Calculated properties

According to PBE, PdNi<sub>7</sub>Ge<sub>7</sub>Si (Pm) (+1.6% biaxial strain parallel to (001), zero out-of-plane strain) has a density of states within about 0.4 eV of the Fermi level of 0.358 states/eV per atom, an energy relative to the unstrained cell of 6.602 meV/atom and a mean in-plane stress, positive in tension of 4.658 GPa. According to CHGNet 0.3.0 (machine-learned potential), SrCaHf<sub>2</sub>O<sub>6</sub> (P4/mmm) has a volume of 14 Å³ per atom.